Calculated properties

PET-OMAD-S (machine-learned potential) gives trigonal SrSiVBiO8 (P3, #143) (remark: doubtful: the cell and its end members may not have kept one structure) an energy relative to the composition-weighted average of SrSiV2O8 and SrSiBi2O8 in their P-3 forms of 34.41 meV atom⁻¹.